{"compound": "hexagonal AlGe3MoN5", "space_group": "P6_3mc", "method": "r²SCAN", "formation enthalpy [eV per atom]": -0.38}
{"compound": "Hf2TiTaGa2", "space_group": "P-4m2", "method": "r²SCAN", "formation enthalpy [eV per atom]": -0.42}
{"compound": "cubic PbBr2", "space_group": "Fm-3m", "observed": "PbBr2 (Pnma): formation enthalpy = -277.4 kJ/mol (298 K)", "method": "r²SCAN", "formation enthalpy [eV per atom]": -1.03}
{"compound": "MnGaSi", "space_group": "P4/nmm", "method": "r²SCAN", "formation enthalpy [eV per atom]": -0.13}
{"compound": "triclinic ZnAuF3", "space_group": "P-1", "method": "r²SCAN", "formation enthalpy [eV per atom]": -1.82}
{"compound": "tetragonal CdBeO2", "space_group": "P4_12_12", "method": "r²SCAN", "formation enthalpy [eV per atom]": -2.00}
{"compound": "rhombohedral Zr6Ta2NbC2N7", "space_group": "R3m", "method": "r²SCAN", "formation enthalpy [eV per atom]": -1.57}
{"compound": "monoclinic PtSi2P4", "space_group": "P2_1/c", "method": "r²SCAN+rVV10", "formation enthalpy [eV per atom]": -0.30}
{"compound": "hexagonal Hf2TiN4", "space_group": "P6_3/mmc", "method": "r²SCAN", "formation enthalpy [eV per atom]": -1.79}
{"compound": "tetragonal TiNi5Ge", "space_group": "I4/mmm", "method": "r²SCAN", "formation enthalpy [eV per atom]": -0.37}
{"compound": "triclinic Cu2IrO4", "space_group": "P-1", "method": "r²SCAN", "formation enthalpy [eV per atom]": -0.76}
{"compound": "rhombohedral LaCr3As3", "space_group": "R3m", "method": "r²SCAN+rVV10", "formation enthalpy [eV per atom]": -0.62}
{"compound": "orthorhombic SrMg4O5", "space_group": "Cmcm", "method": "r²SCAN", "formation enthalpy [eV per atom]": -2.90}
{"compound": "orthorhombic CuMg3O4", "space_group": "Cmmm", "method": "r²SCAN+U", "formation enthalpy [eV per atom]": -2.45}
{"compound": "tetragonal Zr3Ti2Fe2Pd4Sn5", "space_group": "P4_2/nmc", "method": "GGA-PBEsol", "formation enthalpy [eV per atom]": -0.62}
{"compound": "tetragonal Fe3Pd4Au", "space_group": "P4/mmm", "method": "r²SCAN", "formation enthalpy [eV per atom]": -0.12}
{"compound": "monoclinic K42Ag10MnTe27", "space_group": "C2", "method": "r²SCAN", "formation enthalpy [eV per atom]": -0.97}
{"compound": "rhombohedral B24As3P", "space_group": "R3m", "method": "r²SCAN+rVV10", "formation enthalpy [eV per atom]": -0.24}
{"compound": "NiSi3", "space_group": "R-3m", "method": "r²SCAN", "formation enthalpy [eV per atom]": -0.25}
{"compound": "triclinic TlYbZnCl7", "space_group": "P-1", "method": "r²SCAN", "formation enthalpy [eV per atom]": -1.62}
{"compound": "triclinic IrSbTe4", "space_group": "P1", "method": "r²SCAN+rVV10", "formation enthalpy [eV per atom]": -0.18}
{"compound": "cubic Mg2PdPt", "space_group": "Fm-3m", "method": "r²SCAN", "formation enthalpy [eV per atom]": -0.82}
{"compound": "triclinic MoSe3", "space_group": "P-1", "method": "r²SCAN+rVV10", "formation enthalpy [eV per atom]": -0.34}
{"compound": "ZnGeF4", "space_group": "P21", "method": "r²SCAN", "formation enthalpy [eV per atom]": -2.37}